Simulation summary

- Ag3InF6 (space group P21/c): HSE computed electronic band gap 2.74 eV